DFT results

ZrHfO4 in Pc, lanthanum substituting for zirconium complexed with yttrium substituting for zirconium, polar orthorhombic phase, Hf and Zr in alternate (001) planes, charge -1, spin 1/2, about C1 symmetry, nucleus: Zr with 7 O at 2.05 to 2.21 Å, 3.11 Å from the atom with the most spin / r²SCAN on HSE06 geometries (remark: this charge is never the stable one) / e²qQ/h (⁹¹Zr): 12.2 MHz / Voronoi spin population of the atom: -0.006 electrons
wurtzite GaN in P6_3mc, tungsten substituting for gallium, orientation-averaged, defect charge +1, spin moment 2 μB, concentration 1·10²⁰ cm⁻³, neglecting scattering by free electrons and holes / PBEsol (partly with r²SCAN force constants) + T-matrix and Boltzmann transport (remark: the same calculation in r2SCAN missed its lab check on dopants that give free carriers; the defect's scattering is probably a little low; leaves out scattering by the defect's spin or reorientation; from a small supercell, whose images affect the defect strongly) / phonon thermal conductivity degradation (T = 300 K): 61 % / increase in inverse thermal conductivity at room temperature: 7.0 m K/kW
silicon-rich hydrogenated amorphous silicon nitride (SiN:H) with 13% H (modelled as Si52N56H16), reaction Si-Si + HCl → Si-Cl + H-Si of one molecule with one Si-Si bond, at one 2.44 Å bond picked as typical, with the attacked Si bonded to 3 N and 1 Si, and the leaving Si to 3 N and 1 Si at angles of 90°, 114° and 119° to the bond, at the transition state / r²SCAN+rVV10 (remark: the glass is a bond-switching model) / imaginary-mode wavenumber with the rest of the host held rigid: 452 cm-1 / d(Si_attacked–Si_leaving): 2.67 angstrom / Si–Cl_mol distance at the attacked Si: 2.86 angstrom / interatomic distance between the reacting molecule's Cl and the migrating H: 1.32 angstrom / Si(leaving)–H(transferred) distance: 2.19 angstrom
α-cristobalite SiO2(101) with single silanols (one OH per surface Si) at 4.9 per nm², reaction O-H* + SiMe3(OMe) + NH3 → O-SiMe3* + MeOH + NH3 (first ligand exchange), A = 1.63 nm² per surface cell / HSE06-D3(BJ)//r²SCAN+rVV10 (remark: r2SCAN+rVV10 missed its lab check on barriers; a higher saddle may lie on the way; a lower path may exist; the saddle covers only a later part of the step; the saddle covers only part of the step) / reverse barrier from the adsorbed products: 1.25 eV